DFT results

calcium ferrite-type MgAl<sub>2</sub>O<sub>4</sub>, N substituting for O, 4c (0.3, 0.25, 0.83); r2SCAN with HSE06 band edges; emission width at 300 K (electron capture at charge 0): 0.87 eV
Mg<sub>3</sub>WN<sub>4</sub> (Pmn2<sub>1</sub>, no. 31), Co substituting for Mg, Wyckoff 4b, (x, y, z) = (0.25, 0.33, 0.5); r2SCAN with HSE06 band edges; emission width at 300 K (electron capture at charge +1): 0.49 eV